Computed values

crystal	space group	case	functional	remark	result
reaction AlH3(N(CH3)3)* → AlH3* + N(CH3)3* on Al/Ir-terminated IrAl(110) precovered with 2.9 PF3 per nm²	-	1.02 nm² cell	harmonic transition-state theory on RPBE//rev-vdW-DF2	only an estimate, as no saddle converged; may be too fast, as any rise to the separated fragments isn't counted	log10 of the probability of reaction per impinging gas molecule at 300 °C, provided the layer does not block it 0.0
lone Ta adatom on 3% biaxially compressed Mo(110)	-	-	PBEsol	the same calculation in r2SCAN+rVV10 missed its lab check on metal adatoms	adatom binding energy relative to the free atom (negative = bound) -7.615 eV
NbP	I41md	free-standing 1.09 nm thick (112) film, 10 atomic layers, unlike faces with the top one Nb-terminated, with 3.4 H atoms/nm² adsorbed in an ordered layer on the top face	r²SCAN	this method missed its lab check on elements' work functions; magnetic here, unlike the bulk, perhaps spuriously	average work function of the top and bottom surfaces 4.22 eV
gallium mononitride	-	pair made of the F interstitial and a Li atom occupying a Ga lattice site, charge -2, spin 1/2, about Cs symmetry, nucleus: Ga with 4 N at 1.95 to 1.97 Å, 2.66 Å from the atom with the most spin	HSE06	the isotropic part lacks core polarization	gallium-69 hyperfine parameter along the principal axis of weakest coupling -29.9 MHz; intermediate-magnitude principal value of the ⁶⁹Ga hyperfine tensor -32.0 MHz; largest-magnitude principal value of the ⁶⁹Ga hyperfine tensor -32.9 MHz
bare Ir(111)	-	C atom (in C5H7CuO2; bonded to O and 2 C; one of 2 alike) of the adsorbed product of the step Cu(acac)2 → Cu(acac)* + acac*, coverage 0.98 per nm²	r2SCAN ΔSCF on r2SCAN+rVV10 geometries	its lab check passed, but had no case like this; the product may have lower forms; a charge-transfer final state, so the main line may lie higher	BE(C 1s) relative to the Fermi edge with single-line experimental calibration 286.05 eV
the reaction SiH2I2* → SiHI2* + H* on Si-terminated NbSi2(10-12) precovered with 3.9 N(CH3)2 per nm²	-	1.53 nm² cell	r2SCAN+rVV10//rev-vdW-DF2	the same calculation in rev-vdW-DF2 missed its lab check on clean surfaces' barriers; the surface itself rearranges; a bond is so stretched that an adsorbate may be little more than its pieces; the layer rearranges into a higher form than its reference, and a lower one may exist; an adsorbed state may be short-lived; only an estimate, as no saddle converged	reverse activation energy relative to the separately adsorbed products 1.12 eV
B/Y co-doped rocksalt AlN with 4.17% B and 4.17% Y on the cation sites	-	stress-free, one quasi-random Al44B2Y2N48 cell	r2SCAN+rVV10	-	average effective coordination number of N 5.2; mean interatomic distance from N to its bonded neighbors 1.971 Å
gold dialuminide	Fm-3m	free-standing 0.5 nm thick (100) film, 3 atomic layers, both faces Al-terminated, 300 K, current along [001]	PBEsol + non-self-consistent spin-orbit coupling on rescaled r2SCAN geometries	not checked against measurements	ballistic-limit G/W (chemical potential shift Δμ = -0.2 eV) 5.39 G₀/nm; ballistic-limit G/W (chemical potential shift Δμ = -0.1 eV) 5.65 G₀/nm; ballistic-limit G/W (chemical potential shift Δμ = +0.1 eV) 6.56 G₀/nm; ballistic-limit G/W (chemical potential shift Δμ = +0.2 eV) 6.66 G₀/nm
hafnium(IV) oxide	P4_2/nmc	C interstitial	DD-RSH-CAM	-	d_min(C–O), q = -2 1.42 Å
CH3NCH2 adspecies on the Si termination of Mo5Si3(110)	-	-	RPBE//rev-vdW-DF2	the same calculation in rev-vdW-DF2 missed its lab check on binding energies	harmonic free energy of adsorption at 10 Pa and 200 °C 0.25 eV; harmonic free energy of adsorption at 10 Pa and 300 °C 0.54 eV; harmonic free energy of adsorption at 10 Pa and 400 °C 0.83 eV
carborundum	P6_3mc	O on C's site at the single Shockley stacking fault (3,1) on (0001), 4H polytype, Zhdanov numbers counted towards the Si face, charge 0, relative to its cubic site in the bulk	HSE06 on r2SCAN geometries (VASP)	not checked against measurements; a lower structure may be missing	E_seg (cubic stacking, 0.9 Å from the fault midplane toward the cation face) -0.015 eV; site energy E_site in cubic (ABC) stacking at a distance of 1.6 Å from the central plane of the fault in the anion-face direction -0.039 eV
freestanding graphene	-	one impact of a neutral 15 eV Ar atom, incident along the normal, on a line that passes 1.10 Å from C at the top and 1.11 Å from C at the top, slab at 0 K, depths below the host's highest atom, negative above it	r2SCAN molecular dynamics	one trajectory, not a mean	PE gain (t = 1.3 fs) -0.02 eV; PE gain (t = 9 fs) 0.35 eV; PE gain (t = 16.9 fs) 3.03 eV; PE gain (t = 27.2 fs) 9.28 eV; PE gain (t = 29.7 fs) 9.46 eV; PE gain (t = 63.5 fs) 6.80 eV